DFT results

Al₂In₂N₃P (Pmm2), Mg on the Al site (Mg(Al)) (next to 2 N), substitution level 1/8 by optB88-vdW (remark: doubtful: it includes the strain energy of another functional's geometry) → substitution energy E_sub 0.40 eV
Si₃GeC₂O₄ (C2), free-standing 2D crystal, 2-layer by PBE+D3(BJ) → theoretical electronic band gap 1.69 eV
Al2In3GaN6 (Cm) by DFT (PBEsol) → average bond length from Al to its 4 closest atoms 1.916 Å, average bond length from In to its 4 closest atoms 2.155 Å
Ru₂NbTi (P4/mmm) by PET-OMat-S (machine-learned potential) → softest optical mode frequency at q = 0 (negative if unstable) 136.0 cm⁻¹
TiTaAl2 (C2/m), neutral Al vacancy (next to 4 Al, 5 Ta and 3 Ti), 36-atom cell by DFT-LDA → mean density of states in a window of roughly ±0.4 eV centred on EF 0.648 states/eV per atom
Ba4SnPb3S8 (P1) by r2SCAN meta-GGA → ΔHf -1.54 eV/atom
CoAgCu2 (P4/mmm) by DFT (PBE) → lattice parameter a 2.664 Å, length of lattice vector c 7.481 Å, ρ 9.191 g cm⁻³, mean nearest-neighbor separation 2.566 Å, shortest interatomic distance 2.533 Å
alpha-V2O5 (Pmmn), sheet, 2 layers by DFT-LDA → EA 7.24 eV [experimental value: V2O5 (Pmmn): electron affinity = 6.46 eV]